First-principles data

Within G0W0 with spin-orbit coupling, sodium tetraiodoindate (I-4) is found to have a calculated band gap of 4.4 eV.
AgCuI2 (P-4m2) was studied in HSE, where its calculated band gap equals 2.4 eV.
cesium dichloroiodide (R-3m) was studied in HSE, where its calculated band gap equals 3.3 eV.
Within r²SCAN, V2OsBe3 (P63/mmc) is found to have a calculated band gap of 0.0 eV.
Within HSE, TlGaO2 (R32) is found to have a calculated band gap of 3.3 eV.
LaSbS3 (Pna21) was studied in HSE, where its calculated band gap equals 1.9 eV.
LiCaAl2Si2 (P63/mmc) was studied in GGA-PBEsol, where its calculated band gap equals 0.0 eV.
Within DD-r²SCANH with spin-orbit coupling, Ca2SbI (R-3m) is found to have a calculated band gap of 2.0 eV.
Within r²SCAN, LiCa2SiN3 (C2/m) is found to have a calculated band gap of 2.9 eV.
NbO2(ClO2) (C2) was studied in r²SCAN+rVV10, where its calculated band gap equals 1.7 eV.
Within HSE, CsAsO2 (Cc) is found to have a calculated band gap of 4.5 eV.
Within HSE, Ba2H3Cl (P-3m1) is found to have a calculated band gap of 3.0 eV.
Within r²SCAN, Pb2HoSbO6 (P21/c) (remark: 4f levels left out) is found to have a calculated band gap of 3.1 eV.
ordered In0.25Al0.75As (I-42m) was studied in HSE, where its calculated band gap equals 2.1 eV.
Rb2ZnTiO4 (Cmc21) was studied in HSE, where its calculated band gap equals 5.0 eV.
Within HSE, LiInP2Se6 (P-31c) is found to have a calculated band gap of 1.9 eV.
KNa5H5F (C2/m) was studied in HSE, where its calculated band gap equals 4.6 eV.
In experiments on MoO3 (Pnma), the band gap is 2.9 eV. molybdenum trioxide (Ama2) was studied in r²SCAN, where its calculated band gap equals 1.9 eV.
Within r²SCAN, Sr2AlHO3 (I4mm) is found to have a calculated band gap of 4.3 eV.
silver perrhenate (Pnma) was studied in HSE, where its calculated band gap equals 4.4 eV.
Sr2ZnN2 (I4/mmm) was studied in HSE, where its calculated band gap equals 1.7 eV.
Within HSE, RbNaO (P4/nmm) is found to have a calculated band gap of 3.7 eV.
In the lab, LiNbO3 (trigonal, R3c) shows a band gap of 4.0 eV. paraelectric lithium niobate (R-3c) was studied in HSE, where its calculated band gap equals 4.0 eV.
HgZnGeSe4 (I-4) was studied in HSE, where its calculated band gap equals 1.6 eV.